First-principles data

## hydroxylated α-cristobalite SiO<sub>2</sub>(101) (single silanols, 4.9 OH/nm²), reaction O-SiH(NMe2)(OH)* + H2O → O-SiH(OH)2* + HNMe2 (co-reactant's ligand exchange; following O-H* + SiH(NMe2)3 → O-SiH(NMe2)2* + HNMe2 and then O-SiH(NMe2)2* + H2O → O-SiH(NMe2)(OH)* + HNMe2; the grafted Si is bonded to one O of the surface), 1.63 nm² surface cell
rev-vdW-DF2//r2SCAN+rVV10 results
remark: r2SCAN+rVV10 missed its lab check on barriers; a higher saddle may lie on the way
activation energy E<sub>a</sub> measured from the adsorbed state: 0.76 eV
TS energy relative to isolated reactants: -0.07 eV